First-principles data

## Zn/Al(100), single adatom at a close-packed step
r2SCAN+rVV10 results
d(Al)_min at the bottom of the step: 2.56 Å
absolute Hirshfeld spin moment at the foot of the step: 0.00 μB